DFT results

Co2MgLa2 (P4/mbm) by r²SCAN -> mean atoms-in-molecules (AIM) charge on La 1.10 e, mean atoms-in-molecules (AIM) charge on Mg 0.50 e, mean atoms-in-molecules (AIM) charge on Co -1.35 e
Al2MgTeSe3 (P1) by r2SCAN+rVV10 -> mean atoms-in-molecules (AIM) charge on Mg 1.64 e, mean atoms-in-molecules (AIM) charge on Al 2.18 e, mean atoms-in-molecules (AIM) charge on Te -1.40 e, mean atoms-in-molecules (AIM) charge on Se -1.53 e
TlSO2Br (Pmmn) by r2SCAN+rVV10 -> mean atoms-in-molecules (AIM) charge on Tl 0.80 e, mean atoms-in-molecules (AIM) charge on S 2.33 e, mean atoms-in-molecules (AIM) charge on Br -0.53 e, mean atoms-in-molecules (AIM) charge on O -1.30 e
AcScP2O8 (P-3m1) by r²SCAN -> mean atoms-in-molecules (AIM) charge on Sc 2.22 e, mean atoms-in-molecules (AIM) charge on Ac 2.43 e, mean atoms-in-molecules (AIM) charge on P 3.90 e, mean atoms-in-molecules (AIM) charge on O -1.56 e
CaCu2O4 (Pbcm) by r²SCAN -> mean atoms-in-molecules (AIM) charge on Ca 1.62 e, mean atoms-in-molecules (AIM) charge on Cu 1.28 e, mean atoms-in-molecules (AIM) charge on O -1.05 e
Mo2Nb6Ta (C2/m) by r²SCAN -> mean atoms-in-molecules (AIM) charge on Ta 0.23 e, mean atoms-in-molecules (AIM) charge on Nb 0.19 e, mean atoms-in-molecules (AIM) charge on Mo -0.70 e
KP3O8 (P-3) by r²SCAN -> mean atoms-in-molecules (AIM) charge on K 0.91 e, mean atoms-in-molecules (AIM) charge on P 3.89 e, mean atoms-in-molecules (AIM) charge on O -1.57 e
IrTiSc (P-62m) by r²SCAN -> mean atoms-in-molecules (AIM) charge on Sc 1.59 e, mean atoms-in-molecules (AIM) charge on Ti 1.25 e, mean atoms-in-molecules (AIM) charge on Ir -2.84 e
Nb8Ir (Fmmm) by r²SCAN -> mean atoms-in-molecules (AIM) charge on Nb 0.24 e, mean atoms-in-molecules (AIM) charge on Ir -1.94 e
ZnCo2Fe (P4/mmm) by r²SCAN -> mean atoms-in-molecules (AIM) charge on Fe 0.27 e, mean atoms-in-molecules (AIM) charge on Co -0.16 e, mean atoms-in-molecules (AIM) charge on Zn 0.05 e
Al2InY2 (P4/mbm) by r²SCAN -> mean atoms-in-molecules (AIM) charge on Y 1.47 e, mean atoms-in-molecules (AIM) charge on In -1.21 e, mean atoms-in-molecules (AIM) charge on Al -0.87 e
Zn6CuV (Amm2) by r²SCAN -> mean atoms-in-molecules (AIM) charge on V 0.83 e, mean atoms-in-molecules (AIM) charge on Cu -0.10 e, mean atoms-in-molecules (AIM) charge on Zn -0.12 e
EuV2Al20 (Fd-3m) by r²SCAN -> mean atoms-in-molecules (AIM) charge on Eu 1.06 e, mean atoms-in-molecules (AIM) charge on V -0.36 e, mean atoms-in-molecules (AIM) charge on Al -0.02 e
tetragonal diruthenium trisilicide by r²SCAN -> mean atoms-in-molecules (AIM) charge on Ru -0.99 e, mean atoms-in-molecules (AIM) charge on Si 0.66 e
Rh3Fe2Mn (P4/mmm) by r²SCAN -> mean atoms-in-molecules (AIM) charge on Mn 0.79 e, mean atoms-in-molecules (AIM) charge on Fe 0.71 e, mean atoms-in-molecules (AIM) charge on Rh -0.73 e
Ta2La3N5Se2 (I4/mmm) by r²SCAN -> mean atoms-in-molecules (AIM) charge on La 1.93 e, mean atoms-in-molecules (AIM) charge on Ta 2.57 e, mean atoms-in-molecules (AIM) charge on N -1.70 e, mean atoms-in-molecules (AIM) charge on Se -1.22 e
Fe4Al3Ge (P4/mmm) by r²SCAN -> mean atoms-in-molecules (AIM) charge on Fe -1.12 e, mean atoms-in-molecules (AIM) charge on Al 1.56 e, mean atoms-in-molecules (AIM) charge on Ge -0.20 e
Sc3Ga3Al2 (Cmcm) by r²SCAN -> mean atoms-in-molecules (AIM) charge on Sc 1.44 e, mean atoms-in-molecules (AIM) charge on Ga -1.89 e, mean atoms-in-molecules (AIM) charge on Al 0.68 e
HgAg3Na3Cl8 (R-3m) by r²SCAN -> mean atoms-in-molecules (AIM) charge on Na 0.88 e, mean atoms-in-molecules (AIM) charge on Ag 0.63 e, mean atoms-in-molecules (AIM) charge on Hg 0.93 e, mean atoms-in-molecules (AIM) charge on Cl -0.68 e
Pt4PdCa2Ge3 (P-4m2) by r²SCAN -> mean atoms-in-molecules (AIM) charge on Ca 1.45 e, mean atoms-in-molecules (AIM) charge on Pd -0.25 e, mean atoms-in-molecules (AIM) charge on Pt -0.92 e, mean atoms-in-molecules (AIM) charge on Ge 0.34 e
GaMn5Se8 (F-43m) by r²SCAN -> mean atoms-in-molecules (AIM) charge on Mn 1.18 e, mean atoms-in-molecules (AIM) charge on Ga 1.06 e, mean atoms-in-molecules (AIM) charge on Se -0.87 e
PaUSbN2 (I4mm) by r²SCAN -> mean atoms-in-molecules (AIM) charge on Pa 2.30 e, mean atoms-in-molecules (AIM) charge on U 2.05 e, mean atoms-in-molecules (AIM) charge on Sb -1.24 e, mean atoms-in-molecules (AIM) charge on N -1.56 e
CuNbGeSi (P4/nmm) by r²SCAN -> mean atoms-in-molecules (AIM) charge on Nb 1.00 e, mean atoms-in-molecules (AIM) charge on Cu -0.09 e, mean atoms-in-molecules (AIM) charge on Ge -0.54 e, mean atoms-in-molecules (AIM) charge on Si -0.36 e
Nb3RhS6 (P-1) by r²SCAN -> mean atoms-in-molecules (AIM) charge on Rh 0.51 e, mean atoms-in-molecules (AIM) charge on Nb 1.66 e, mean atoms-in-molecules (AIM) charge on S -0.91 e
Gd2Zr2O5Se2 (I4/mmm) by r²SCAN -> mean atoms-in-molecules (AIM) charge on Gd 2.01 e, mean atoms-in-molecules (AIM) charge on Zr 2.63 e, mean atoms-in-molecules (AIM) charge on O -1.36 e, mean atoms-in-molecules (AIM) charge on Se -1.23 e
Pt2La3Si2N3 (I4/mmm) by r²SCAN -> mean atoms-in-molecules (AIM) charge on La 1.75 e, mean atoms-in-molecules (AIM) charge on Pt -1.34 e, mean atoms-in-molecules (AIM) charge on Si 1.74 e, mean atoms-in-molecules (AIM) charge on N -2.02 e
Sn3In2Mg3 (C2) by r²SCAN -> mean atoms-in-molecules (AIM) charge on Mg 1.43 e, mean atoms-in-molecules (AIM) charge on In -0.58 e, mean atoms-in-molecules (AIM) charge on Sn -1.04 e
Pb2HgO6S (P-1) by r2SCAN+rVV10 -> mean atoms-in-molecules (AIM) charge on Pb 1.44 e, mean atoms-in-molecules (AIM) charge on Hg 1.01 e, mean atoms-in-molecules (AIM) charge on S 4.05 e, mean atoms-in-molecules (AIM) charge on O -1.32 e
Cr4Mo (I4/m) by r²SCAN -> mean atoms-in-molecules (AIM) charge on Mo -0.44 e, mean atoms-in-molecules (AIM) charge on Cr 0.11 e
Mo2Nb6Hf (C2/m) by r²SCAN -> mean atoms-in-molecules (AIM) charge on Hf 0.95 e, mean atoms-in-molecules (AIM) charge on Nb 0.13 e, mean atoms-in-molecules (AIM) charge on Mo -0.86 e
La2InTe (Pmmm) by r2SCAN+rVV10 -> mean atoms-in-molecules (AIM) charge on La 1.41 e, mean atoms-in-molecules (AIM) charge on In -1.40 e, mean atoms-in-molecules (AIM) charge on Te -1.41 e
YCu3Ga4 (P4/mmm) by r²SCAN -> mean atoms-in-molecules (AIM) charge on Y 1.74 e, mean atoms-in-molecules (AIM) charge on Cu -0.66 e, mean atoms-in-molecules (AIM) charge on Ga 0.06 e